Computed values

dissociative electron capture by gaseous SnFBr3 to give SnFBr2 + Br⁻ by PBE0-D3(BJ)//ωB97X-D3(BJ) (remark: not checked against measurements) → thermochemical threshold at 0 K -0.32 eV
SiF2⁺ formation from gas-phase SiOF2 (e⁻ + SiOF2 → SiF2⁺ + O + 2e⁻) by PBE0-D3(BJ)//ωB97X-D3(BJ) (remark: not checked against measurements) → thermochemical threshold at 0 K 15.73 eV
Ta(OH)2⁺ formation from gas-phase TaO(OH)2 (e⁻ + TaO(OH)2 → Ta(OH)2⁺ + O + 2e⁻) by B2GP-PLYP-D3(BJ)//ωB97X-D3(BJ) (remark: not checked against measurements; a ground state's spin is unsure) → thermochemical threshold at 0 K 14.91 eV
the gas-phase dissociative electron attachment e⁻ + WCl3Br → WCl2Br + Cl⁻ by CCSD(T)//ωB97X-D3(BJ) (remark: not checked against measurements) → thermochemical threshold at 0 K 0.23 eV
gas-phase ion-pair formation e⁻ + SiMeI3 → SiI3⁻ + CH3⁺ + e⁻ by B2GP-PLYP-D3(BJ)//ωB97X-D3(BJ) (remark: not checked against measurements) → thermochemical threshold at 0 K 10.14 eV
the gas-phase dissociative electron attachment e⁻ + InMe2Cl → InMe2 + Cl⁻ by ωB97M-V//ωB97X-D3(BJ) (remark: not checked against measurements) → thermochemical threshold at 0 K 0.77 eV
gas-phase dissociative ionization e⁻ + Se(OMe) → Se + OCH3⁺ (rearranged) + 2 e⁻ by r²SCAN-D4//ωB97X-D3(BJ) (remark: not checked against measurements) → thermochemical threshold at 0 K 9.77 eV
gas-phase dissociative electron attachment e⁻ + SiMe2(OiPr) → SiMe(OiPr) + CH3⁻ by PBE0-D3(BJ)//ωB97X-D3(BJ) (remark: not checked against measurements) → thermochemical threshold at 0 K 2.39 eV
gas-phase ion-pair formation e⁻ + SiF2(NEt2) → SiF2⁻ + NEt2⁺ (rearranged) + e⁻ by B2GP-PLYP-D3(BJ)//ωB97X-D3(BJ) (remark: not checked against measurements) → thermochemical threshold at 0 K 6.87 eV
the gas-phase dissociative ionization e⁻ + AlHBr2 → AlBr2 + H⁺ + 2 e⁻ by r²SCAN-D4//ωB97X-D3(BJ) (remark: not checked against measurements) → thermochemical threshold at 0 K 16.91 eV
DEA reaction of an isolated Rh(PF3) molecule yielding Rh⁻ and neutral PF3 by r²SCAN-D4//ωB97X-D3(BJ) (remark: not checked against measurements; an atom's spin-orbit lowering may be too small) → thermochemical threshold at 0 K 1.32 eV
gas-phase dissociative ionization e⁻ + SiH2(OMe2) → SiH(OMe2)⁺ + H + 2 e⁻ by PBE0-D3(BJ)//ωB97X-D3(BJ) (remark: not checked against measurements) → thermochemical threshold at 0 K 9.20 eV
gas-phase dissociative electron attachment e⁻ + Ru(EtCp)(dmpd) → Ru(dmpd)⁻ + EtCp, dmpd: 2,4-dimethylpentadienyl by PBE0-D3(BJ)//ωB97X-D3(BJ) (remark: not checked against measurements) → thermochemical threshold at 0 K 4.69 eV
ionizing electron collision that splits a free InBr molecule to give Br + In⁺ + 2e by CCSD(T)//ωB97X-D3(BJ) (remark: not checked against measurements) → thermochemical threshold at 0 K 9.57 eV
gas-phase dissociative ionization e⁻ + GeMeBr2 → GeMeBr⁺ + Br + 2 e⁻ by B2GP-PLYP-D3(BJ)//ωB97X-D3(BJ) (remark: not checked against measurements) → thermochemical threshold at 0 K 10.69 eV
the gas-phase dissociative ionization e⁻ + SiF2(SMe) → SiF(SMe)⁺ + F + 2 e⁻ by CCSD(T)//ωB97X-D3(BJ) (remark: not checked against measurements) → thermochemical threshold at 0 K 13.66 eV